DFT results

[SevenNet-0 (machine-learned potential)] Na3Bi (sodium bismuthide) (space group #165), germanium-for-bismuth substitution, sublattice concentration 1/6: substitution energy E_sub = 1.31 eV
[GGA-PBEsol] YbAgSe2 (space group #19), lead-for-silver substitution, sublattice concentration 1/8 (remark: doubtful: two programs disagree under PBEsol): substitution energy E_sub = -0.59 eV
[r²SCAN] Li2ThTl2S4 (space group #12), chlorine-for-sulfur substitution (next to 1 Li), sublattice concentration 1/16: substitution energy E_sub = 0.57 eV
[r²SCAN+D3(BJ)] FeSi-type ruthenium monosilicide, rhodium-for-ruthenium substitution, sublattice concentration 1/16: substitution energy E_sub = -0.02 eV
[r²SCAN-L] WTi2VC4 (space group #166), iron-for-tungsten substitution, sublattice concentration 1/4 (remark: doubtful: it includes the strain energy of another functional's geometry): substitution energy E_sub = 1.27 eV
[r²SCAN] Zr2BiAs (space group #194), antimony-for-bismuth substitution, sublattice concentration 1/8: substitution energy E_sub = -0.66 eV
[r²SCAN+rVV10] Co20Al3B6 (space group Fm-3m), Se substituting for B, 1 in 6: substitution energy E_sub = 2.15 eV
[GGA-PBEsol] LaYAgCu (space group #99), zinc-for-copper substitution, sublattice concentration 1/8: substitution energy E_sub = -0.35 eV